r²SCAN run on coherent Rh(111)/Ru(0001) interface doped with Si, solute coverage 1 atom per 0.75 nm², 1:1 coincidence cell, 0° rotation, Ru strained -0.6% and -0.6% (remark: this method missed its lab check; an idealized interface, with no sites tried inside the Ru; the host has moments that may be an artifact; the conductor would break within itself first) finished: Rice-Wang change in the work of separation per solute atom (negative if embrittling) (solute on the Rh fracture surface) = -0.60 eV, change in the work of separation per area (solute on the Rh fracture surface) = -0.13 J/m²
optB88-vdW//rev-vdW-DF2 run on (331)-oriented cobalt disilicide surface (Fm-3m, #225), outer planes as cut: Si/Co/Si/Si at depths of 0.0/0.3/0.6/1.2 Å (remark: not checked against measurements) finished: surface energy = 1.70 J/m²
PBEsol on r²SCAN+rVV10 geometries run on slab model of the orthorhombic Pca21 HfO2 (001) surface (free-standing, 6 cation layers), polar axis ∥ c, bare, relaxed in-plane cell, as-cut areas, +/− faces defined by as-cut P (remark: not checked against measurements) finished: energy of the crystal that it was cut from relative to the bulk monoclinic (P21/c) phase = 60.0 meV per cation
ωB97M-V//ωB97X-D3(BJ) run on gaseous AsH3, name: arsine finished: vertical ionization energy = 10.41 eV, adiabatic ionization energy = 9.71 eV
r²SCAN ΔSCF on r²SCAN+rVV10 geometries run on F-terminated bixbyite Y2O3(111) (9.3 F nm⁻²) (remark: its lab check passed, but had no case like this; one of several forms of this termination; its calibration, in a metal, may not carry over) finished: core-level Y 3d5/2 binding energy (interior line, about 4 Å deep, from the vacuum level, calibrated to one measured line) = 160.69 eV
rev-vdW-DF2//r²SCAN+rVV10 run on a-SiO2 (4.1 OH/nm²), reaction [C6H5O3P]H* + MoCl5 → [C6H5O3P]MoCl4* + HCl at a full inhibitor layer of phenylphosphonic acid (bound by PhPO3H2 + OH* → PC6H6O3* + H2O; 3.4 per nm²), less one molecule per cell,, slab cell with a surface area of 1.45 nm² (remark: not checked against measurements; from a constrained structure, not a true saddle; one patch of a glass that a learned potential made; the products lie above the transition state; the slab has a lower form) finished: transition-state energy (relative to the separated reactants) = -0.27 eV
scalar-relativistic ωB97M-V run on isolated neutral Se–In atom pair, lowest electronic state found, head-on collision, vs. center-of-mass energy (remark: not checked against measurements) finished: distance of closest approach (at 1000 eV) = 0.659 Å, distance of closest approach (at 3000 eV) = 0.4679 Å
RPBE ΔSCF on r²SCAN+rVV10 geometries run on Ru(0001), with a quarter layer of O in hcp hollows (2×2), Br atom (in Br2Si; bonded to Si) of reacted SiBr4 (split into Br2Si (on O and Ru) and 2 × Br (on Ru)), coverage 0.99 per nm² (remark: its lab check passed, but had no case like this; other products may be lower) finished: core-level Br 3d5/2 binding energy (from the Fermi level, calibrated to one measured line) = 68.84 eV